monoclinic HfO2 (P21/c), W on Hf's site next to interstitial H, net spin 1 μB at charge -2 and 0 μB at charge -3
functional: HISS
remark: such values missed their lab check
reorganization energy in charge state -2, from the optimized geometry of charge state -3: 0.98 eV
S (q = -2, from the q = -3 geometry): 28
energy of the effective phonon mode at charge -2, 1D configuration coordinate for the -2/-3 transition: 29 meV
reorganization energy in charge state -3, from the optimized geometry of charge state -2: 0.95 eV
S (q = -3, from the q = -2 geometry): 25
energy of the effective phonon mode at charge -3, 1D configuration coordinate for the -2/-3 transition: 31 meV

zinc-blende GaAs (F-43m), Ga on As's site next to a vacancy of As, net spin 0 μB at charge +1 and 1 μB at charge 0, in a metastable form at charge 0
functional: r2SCAN
remark: such values missed their lab check
reorganization energy in charge state +1, from the optimized geometry of charge state 0: 0.19 eV
S (q = +1, from the q = 0 geometry): 20
energy of the effective phonon mode at charge +1, 1D configuration coordinate for the +1/0 transition: 9 meV
reorganization energy in charge state 0, from the optimized geometry of charge state +1: 0.68 eV
S (q = 0, from the q = +1 geometry): 39
energy of the effective phonon mode at charge 0, 1D configuration coordinate for the +1/0 transition: 17 meV

α-Al2O3 (R-3c), Pb on Al's site, net spin 0 μB at charge +1 and 1 μB at charge 0
functional: HISS
remark: such values missed their lab check
reorganization energy in charge state +1, from the optimized geometry of charge state 0: 1.61 eV
S (q = +1, from the q = 0 geometry): 37
energy of the effective phonon mode at charge +1, 1D configuration coordinate for the +1/0 transition: 36 meV
reorganization energy in charge state 0, from the optimized geometry of charge state +1: 1.74 eV
S (q = 0, from the q = +1 geometry): 42
energy of the effective phonon mode at charge 0, 1D configuration coordinate for the +1/0 transition: 35 meV

diamond cubic Si (Fd-3m), Au on Si's site next to N on Si's site, net spin 1 μB at charge +1 and 2 μB at charge 0
functional: r2SCAN
remark: the spin is unsure; such values missed their lab check
reorganization energy in charge state +1, from the optimized geometry of charge state 0: 0.05 eV
S (q = +1, from the q = 0 geometry): 2.6
energy of the effective phonon mode at charge +1, 1D configuration coordinate for the +1/0 transition: 18 meV
reorganization energy in charge state 0, from the optimized geometry of charge state +1: 0.08 eV
S (q = 0, from the q = +1 geometry): 4.1
energy of the effective phonon mode at charge 0, 1D configuration coordinate for the +1/0 transition: 19 meV

ordered Hf₀.₅Zr₀.₅O₂ (Pc), defect pair of an interstitial H atom and W incorporated on the Hf sublattice, net spin 2 μB at charge +1 and 1 μB at charge 0, in a metastable form at charge 0
functional: r2SCAN
remark: such values missed their lab check
reorganization energy in charge state +1, from the optimized geometry of charge state 0: 1.06 eV
S (q = +1, from the q = 0 geometry): 30
energy of the effective phonon mode at charge +1, 1D configuration coordinate for the +1/0 transition: 30 meV
energy of the effective phonon mode at charge 0, 1D configuration coordinate for the +1/0 transition: 23 meV

4H-SiC (P6₃mc), defect pair of an interstitial F atom and Mg incorporated on the Si sublattice, on the hexagonal site of Si, net spin 0 μB at charge -1 and 1 μB at charge -2, in a metastable form at charge -1
functional: r2SCAN
remark: a lower electronic state was found; one charge is never the lowest (negative U); such values missed their lab check
reorganization energy in charge state -1, from the optimized geometry of charge state -2: 1.10 eV

beta-Si₃N₄ (P6₃/m), defect pair of an interstitial O atom and P incorporated on the Si sublattice, net spin 1 μB at charge -2 and 0 μB at charge -3, in a metastable form at charge -2
functional: DD-r²SCAN
remark: it has rearranged away from the named sites; one charge is never the lowest (negative U); such values missed their lab check
reorganization energy in charge state -2, from the optimized geometry of charge state -3: 1.22 eV
S (q = -2, from the q = -3 geometry): 21
energy of the effective phonon mode at charge -2, 1D configuration coordinate for the -2/-3 transition: 53 meV
reorganization energy in charge state -3, from the optimized geometry of charge state -2: 1.48 eV
S (q = -3, from the q = -2 geometry): 24
energy of the effective phonon mode at charge -3, 1D configuration coordinate for the -2/-3 transition: 57 meV

wurtzite GaN (P6₃mc), defect pair of Li incorporated on the Ga sublattice and B incorporated on the Ga sublattice, net spin 1 μB at charge +1 and 0 μB at charge 0, in a metastable form at charge +1
functional: r2SCAN
remark: the same atoms are lower as another defect; the spin is unsure; one charge would lose its carrier to a band; from an extrapolated curve; such values missed their lab check
reorganization energy in charge state +1, from the optimized geometry of charge state 0: 0.21 eV
S (q = +1, from the q = 0 geometry): 3.9